Simulation summary

Calculations on perovskite BaZrO$_3$ with 1 Mg substituting for Zr and 1 O vacancy per 8 formula units (lowest arrangement found, stress-free, space group P4mm) with r²SCAN+rVV10 (remark: not checked against measurements; its symmetry isn't settled) yield a maximum deviation of oxygen from its ideal crystallographic position of 0.18 Å.
Calculations on the band of the bend of OH bonded to Si (mixed with the Si-O stretch of OH bonded to Si; motion of the slab's own bonds; the lower in wavenumber of 2 such; 2 modes per cell) at the reacting site before the step O-Hf(C5H5)(OH)2* + H2O → O-Hf(OH)3* + CpH (earlier: HfCp(NMe2)3 binds at O-H and loses NMe2 as HNMe2, then H2O replaces the grafted group's NMe2 with OH, releasing HNMe2 (twice)) on Q³ α-cristobalite SiO$_2$(101) surface (4.9 SiOH nm⁻²) (1.6 nm² cell) with DFT (PBEsol) (remark: such values missed their lab check in r2SCAN+rVV10) yield an intensity-weighted harmonic frequency ΣI_iω_i/ΣI_i of 1001 cm⁻¹.
With r²SCAN ΔSCF on HSE06 geometries, we obtain for an O atom (bonded to 2 Si at 1.61 to 1.65 Å with an angle of 145°; 4.0 Å from the defect's centre; 0.4 Å into the amorphous SiO2 from the interface) at interstitial O (charge 0; 2.0 Å into the Si from the interface) in a stack of SiO2 on Si(110) (remark: atoms' shifts narrowly missed their lab check; one small model of the interface) an O 1s core-level shift with respect to the mean binding energy in the interior of a-SiO$_2$ without the defect of -0.92 eV.
With ωB97M-V/SMD//B3LYP-D4, we obtain for the cleavage of the In–As bond by HF in water for the In(OH)$_2$(H$_2$O)-AsH$_2$ cluster model of InAs (1 further explicit water, etchant at 1 mol/L, a path on which the metal first binds the new group) (remark: this method missed its lab check; the change with temperature is unreliable; the metal has fewer neighbors than in many solids, so may react far more easily than its film; the metal may hold too few waters; ωB97M-V's barriers on metals are below measured ones) a Δ‡G at 80 °C (greatest increase from the reactants or any preceding local minimum) of 104.0 kJ mol⁻¹ and a log10 of the reaction rate per bond in 1/s from the Eyring equation at 80 °C with 1 M etchant of -2.5.
With LAK on r²SCAN geometries, we obtain for an O atom (bonded to 2 In and 2 Ga; 2.51 Å from the defect) at an O vacancy holding one H (charge +1; as H on metal; the missing O was bonded to 2 In and 2 Ga; nearest metals In at 1.9 Å, Ga at 2.0 Å, In at 2.1 Å, Ga at 2.9 Å and Ga at 3.6 Å) in amorphous In-Ga-O with In:Ga = 2:1 (remark: such values missed their lab check; a learned potential made the glass; includes a lasting rearrangement of the glass) a C_Q(¹⁷O) of 1.05 MHz.
Calculations on an ordered monolayer of the alcohol C4H10O (R-OH → RO* + H*, R = butyl, H* on a surface anion) on clean rutile GeO$_2$(110) slab (4.2 molecules per nm², 3 per cell) with optB88-vdW on rev-vdW-DF2 geometries (remark: not checked against measurements; sensitive to the slab's thickness; protons moved, so the layer isn't quite the equation's product) yield a ΔE$_{rxn}$ per molecule (vs uncoated surface + gas, negative if favourable) of -1.78 eV.
Calculations on interstitial bromine diffusion in HfN (space group Fm-3m) (at rest Br takes a site of N and pushes that atom out, at the highest saddle for diffusion in three dimensions, Br next to 4 N and 4 Hf, host N displaced off the lattice sites) with DFT (r2SCAN) (remark: rough, from a coarse k-mesh) yield a relaxation volume of 33.3 Å³.
With DFT (r2SCAN), we obtain for cleavage fracture on a (111) plane decorated with Cd_Rh substitutional defects in Rh (space group Fm-3m) (4.0 Cd per nm² or 1 per 4 primitive cells of the plane, neutral cell, cut between atomic planes 2.19 Å apart, with Cd on the relaxed surface after cleaving) (remark: r2SCAN probably overstates the clean faces' magnetism) a net Bader charge of cadmium of 0.41 e, a d$_{min}$(Cd-Rh) of 2.754 Å and a vertical position of Cd with respect to the outermost host atom (positive outward) of 0.60 Å.
With PBEsol (partly with r²SCAN force constants) + T-matrix, we obtain for Sn on Al's site in zinc-blende AlP (space group F-43m) (charge +1) (remark: not checked against measurements; the defect's scattering is probably a little low; a charged defect's resonance can depend on the cell's size) a lowest phonon scattering resonance frequency (sharp or broad) from phase-shift analysis of 2.5 THz.
With r²SCAN+rVV10, we obtain for the removal of one surface atom as AsCl3(g) on GaAs(110) surface carrying 8.9 adsorbed chlorine atoms per nm², with no adsorbates beforehand (1.35 nm² cell) (remark: not checked against measurements; a rebuilt layer, which a real surface needn't reach; an upper bound) a removal energy of the most easily removed site found, with surface species providing any ligands of 2.94 eV.
With r²SCAN+rVV10//rev-vdW-DF2, we obtain for Ta(CH$_3$)$_3$Cl$_2$* dissociation to Ta(CH$_3$)$_3$Cl* + Cl* on the (10-12) face of Si-terminated TaSi$_2$ carrying 6.5 CH$_3$ per nm² (1.53 nm² cell) (remark: the same calculation in rev-vdW-DF2 missed its lab check on clean surfaces' barriers; the saddle has no imaginary mode on a rigid slab; the surface itself rearranges; the layer rearranges into a higher form than its reference, and a lower one may exist) a transition-state energy referenced to the vapor-phase reactant of 1.37 eV.
With hybrid DFT (HSE06), we obtain for a pair made of a manganese-on-gallium substitution and beryllium at an interstitial site in GaN (charge +1, spin 5/2, about Cs symmetry, nucleus: Ga with 4 N at 1.91 to 1.96 Å, 3.18 Å from the atom with the most spin, mean of 2 alike) a ⁶⁹Ga quadrupolar coupling constant C$_Q$ of 9.89 MHz, an asymmetry of the EFG tensor of 0.85, a ∫(ρ↑ − ρ↓) dV over the atom's Voronoi cell of 0.009 electrons, an atomic s spin population ρ$_s$ (PAW sphere) of 0.002 electrons, an integrated p spin density inside the atomic PAW sphere of 0.004 electrons and a N$_d$↑ − N$_d$↓ in the atom's PAW sphere of 0.002 electrons.
Calculations on the band of the antisymmetric C-H stretch of CH3 bonded to Ga (4 modes per cell) at the reacting site after the step GaMe3 → GaMe2* + Me* on bare Ir(111) (1.0 nm² cell) with rev-vdW-DF2 (remark: such values missed their lab check in r2SCAN+rVV10; the product may have lower forms) yield an intensity-weighted harmonic frequency ΣI_iω_i/ΣI_i of 3032 cm⁻¹.
Calculations on the reaction Si-H* + TaCl5 → Si-Cl* + TaHCl4 (ligand's swap with surface hydrogen) on H:Si(100)-2×1 with both atoms of every dimer singly terminated (1.18 nm² cell) with RPBE//r²SCAN+rVV10 (remark: not checked against measurements) yield an E(pre-reaction complex) − E(surface) − E(gas-phase reactant) of 0.40 eV, an energy of reaction ΔE$_r$ (reactants and products both separated) of 0.36 eV, a reaction energy from isolated reactants to adsorbed products (before desorption) of 0.96 eV and an energy change on desorption of the product molecule (adsorbed → gas) of -0.60 eV.
With ωB97X-D3(BJ), we obtain for the oxidative addition Ir(CH$_2$CHCH$_2$)(CO)$_2$(g) + CH$_3$OH(g) → IrH(CH$_2$CHCH$_2$)(CH$_3$O)(CO)$_2$(g) an O–H distance in the product (broken bond) of 2.57 Å, a product Mayer bond order for the broken oxygen–hydrogen bond of 0.00, an Ir–O internuclear separation for the product's new bond of 2.03 Å, a Mayer bond index for the Ir-O bond formed in the product of 0.61, an Ir–H internuclear separation for the product's new bond of 1.60 Å and a Mayer bond index for the Ir-H bond formed in the product of 0.83.
Calculations on Ta(110)-supported Mn6 cluster (lowest form found, unreacted with the surface) with RPBE (remark: the same calculation in r2SCAN+rVV10 missed its lab check; its magnetic state differs between methods) yield an island binding energy per atom with respect to well-separated adatoms (> 0 if bound) of 0.12 eV, a reaction energy for cluster(N) → cluster(N−1) + isolated adatom, all adsorbed of 0.20 eV, an energy released per atom on forming the adsorbed cluster from free gas-phase atoms (positive if exothermic) of 3.13 eV, a fragmentation energy into adsorbed clusters of 4 and 2 atoms of 0.30 eV and a fragmentation energy into adsorbed clusters of 3 and 3 atoms of 0.25 eV.